We ran PBEsol on FePtNi6 in P4/mmm (+3.38% shear strain between [100] and [001]) and found that its magnetic moment per atom is 0.9 Bohr magnetons per atom.